Rh2ZnGa (P4/mmm)
functional: BEEF-vdW
lowest optical phonon frequency at Γ (imaginary shown as negative): 117.4 cm^-1

hexagonal NaBC (#194), -3% biaxial strain in the (0001) plane
functional: r²SCAN+D3(BJ)-ATM
lowest optical phonon frequency at Γ (imaginary shown as negative): 167.7 cm^-1

trigonal MgRh2O6 (#162)
functional: DFT (r2SCAN)
lowest optical phonon frequency at Γ (imaginary shown as negative): 191.2 cm^-1

tetragonal ScNbMoGa (#99), +1% biaxial strain in the (110) plane, other dimensions held
functional: DFT (PBEsol)
lowest optical phonon frequency at Γ (imaginary shown as negative): 117.3 cm^-1

orthorhombic BeHgZnS3 (#44)
functional: DFT (PBEsol)
lowest optical phonon frequency at Γ (imaginary shown as negative): 37.98 cm^-1
lattice thermal conductivity at 300 K, averaged over x, y and z: 3.888 W m⁻¹ K⁻¹
average κL at 300 K (isotopically pure): 3.989 W m⁻¹ K⁻¹

In4PAs2Sb (P-4m2)
functional: DFT (LDA)
lowest optical phonon frequency at Γ (imaginary shown as negative): 37.87 cm^-1

orthorhombic ordered Mg0.875Hg0.125O (#47)
functional: DFT (PBEsol)
lowest optical phonon frequency at Γ (imaginary shown as negative): 79.13 cm^-1
average electronic part of the relative permittivity: 3.842
lattice thermal conductivity at 300 K, averaged over x, y and z: 5.549 W m⁻¹ K⁻¹
average κL at 300 K (isotopically pure): 5.651 W m⁻¹ K⁻¹
polarization-averaged long-wavelength refractive index: 1.960

Pb3MgSe2Te2 (R3m)
functional: DFT (PBEsol)
lowest optical phonon frequency at Γ (imaginary shown as negative): 39.37 cm^-1

orthorhombic IrPdSi2 (#26)
functional: DFT (PBEsol)
lowest optical phonon frequency at Γ (imaginary shown as negative): 93.03 cm^-1
electron-phonon coupling strength λ: 0.395
electronic mean free path ℓ at 300 K: 5.867 nm

tetragonal MgBi2O6 (#136), +1% biaxial strain in the (001) plane
functional: DFT (r2SCAN)
lowest optical phonon frequency at Γ (imaginary shown as negative): 67.89 cm^-1

rhombohedral ordered MoS0.5SeTe0.5 (#160), -1.2% biaxial strain in the (0001) plane
functional: MACE-MPA-0+D3(BJ) (machine-learned potential)
lowest optical phonon frequency at Γ (imaginary shown as negative): 19.14 cm^-1

zinc-blende HgSe (F-43m), -1% biaxial strain in the (111) plane
functional: DFT (r2SCAN)
lowest optical phonon frequency at Γ (imaginary shown as negative): 118.5 cm^-1

tetragonal LaRh2Si2C (#139)
functional: DFT (r2SCAN)
lowest optical phonon frequency at Γ (imaginary shown as negative): 99.06 cm^-1

orthorhombic ZrCd2 (#70)
functional: MACE-MPA-0 (machine-learned potential)
lowest optical phonon frequency at Γ (imaginary shown as negative): -34.99 cm^-1

tetragonal BaPt2Zn2 (#139)
functional: hybrid DFT (HSE06)
lowest optical phonon frequency at Γ (imaginary shown as negative): 65.17 cm^-1

trigonal VPtTe4 (#164)
functional: BEEF-vdW
lowest optical phonon frequency at Γ (imaginary shown as negative): 24.32 cm^-1